- cubic ZrFeRhGa (F4̄3m), +1.5% (001) biaxial strain: PBEsol mean density of states in a window of roughly ±0.2 eV centred on EF 0.181 states/eV per atom, mean carrier speed at the Fermi energy 2.744 10⁵ m/s, strain energy per atom 6.488 meV per atom, mean in-plane normal stress in the tension-positive convention 4.786 GPa
- Cu2CdSiSe4 (Pmn21), +2% uniaxial strain along [010]: M08-SO calculated band-gap energy 3.70 eV
- cubic CaHe₂SnF₆ (Fm3̄m): r2SCAN electron effective mass 0.94 m₀
- trigonal ordered Ga₀.₅Al₀.₅N (P3m1), pressure: 6 GPa: PBEsol V/N 10.6 Å^3/atom
- cubic In₃TaS₄ (I4̄3m): HSE06 electron effective mass 0.83 m₀
- rhombohedral CaY₂TiO₆ (R3), in the CaIn₂TiO₆ lattice: evGW@r²SCAN calculated minimum direct band gap 7.221 eV
- tetragonal TaAu (P4/mmm): PBEsol+SOC V/N 16.9 Å^3/atom
- rhombohedral Sc₆InN₇ (R3̄): r2SCAN (remark: without LO-TO splitting) top zone-centre optical mode 593 cm^-1
- cubic CuGaGe (F4̄3m): PBEsol C44 30.74 GPa, ν_VRH 0.375, longitudinal wave velocity of the polycrystalline aggregate 4.254 km s⁻¹, isotropic aggregate VS 1.901 km s⁻¹, Debye temperature from elastic constants 252.4 K
- half-Heusler TiPtGe: r2SCAN calculated band-gap energy 1.09 eV
- trigonal Si₆GeC₅ (P31m), sheared by +1.5% between the [11̄00] and [0001] axes: HSE06 lowest zone-center optical phonon frequency (negative if imaginary) 189.0 cm^-1
- orthorhombic CuAl₅ (Pmmm): PET-OMAD-S (machine-learned potential) lowest zone-center optical phonon frequency (negative if imaginary) 98.35 cm^-1